Sr2ZnPAs (Cmc21)
functional: PET-OMAD-S+D3(BJ) (machine-learned potential)
formation energy: -1.00 eV/atom

LiCN4H2O (P-1)
functional: r2SCAN+D4
formation energy: -0.48 eV/atom

BaBiAgSSe2 (Cmcm)
functional: DFT (r2SCAN)
formation energy: -1.05 eV/atom

τ4-FeAl3Si2 (Pbcn)
functional: BLYP
remark: doubtful: it includes the strain energy of another functional's geometry
formation energy: -0.13 eV/atom

Ag4Cu3 (C2/m)
functional: DFT-LDA
remark: doubtful: it includes the strain energy of another functional's geometry
formation energy: 0.08 eV/atom

BaMgPdAl (R3m)
functional: DFT-LDA
remark: doubtful: it includes the strain energy of another functional's geometry
formation energy: -0.40 eV/atom

Ca2Pd2Ga (C2/c)
functional: hybrid DFT (HSE06)
remark: doubtful: it includes the strain energy of another functional's geometry
formation energy: -0.86 eV/atom

IrNi3Se8 (P-3m1), ultrathin sheet, 1 layer
functional: DFT (PBEsol)
remark: doubtful: it includes the strain energy of another functional's geometry
formation energy: -0.19 eV/atom